Calculated properties

Zr2ON2 (space group I4/mmm, No. 139)
functional: r²SCAN
formation energy: -2.4 eV per atom